HSE06 at r2SCAN's lattice gives Si on As's site next to Sn on Ga's site in zinc-blende GaAs [F-43m] (charge 0, C3v symmetry) a mean Si–Ga distance over 3 neighbors of the defect Si atom in a 64-site cell with one k-point of 2.378 Å.